DFT results

With HSE06, we obtain for Cr incorporated on the Al sublattice in aluminium nitride (charge 0, spin 3/2, about Cs symmetry, nucleus: Al with 4 N at 1.88 to 1.90 Å, 3.03 Å from the atom with the most spin, mean of 2 alike) a ²⁷Al CQ of 1.87 MHz, a η_EFG of 0.87, a net unpaired spin inside the atomic Voronoi polyhedron of 0.004 electrons, an integrated s spin density inside the atomic PAW sphere of 0.001 electrons, a local p-channel spin population (PAW-sphere projection) of 0.001 electrons and a d-orbital spin population in the atom's PAW sphere of 0.001 electrons.
With PBEsol on HSE06 geometries, we obtain for a complex of Ge incorporated on the Al sublattice and Ge incorporated on the Al sublattice in α-aluminum(III) oxide (charge +1, spin 1/2, about C3 symmetry, nucleus: Al with 6 O at 1.83 to 2.00 Å, 3.4 Å from the atom with the most spin, mean of 3 alike) (remark: this charge is never the stable one; the sign means little, as η is near 1) a ²⁷Al CQ of -2.88 MHz.